First-principles data

[r2SCAN+rVV10] uncovered (100) face of copper, surface Cu atom (bonded to 8 Cu, and to 2 C of the adsorbate; 0.1 Å above the adsorbate-free surface's top heavy atom; one of 2 alike) beside reacted MgCp2 (split into C5H5Mg (on Cu) and C5H5 (on Cu)), coverage 0.99 per nm² (remark: other products may be lower): smallest bond length d(Cu–Cu) = 2.49 Å, upper end of the Cu–Cu bond-length range = 2.60 Å, length of the shortest copper–carbon bond to the adsorbate = 2.21 Å, distance from Cu to its farthest bonded C neighbour in the adsorbate = 2.42 Å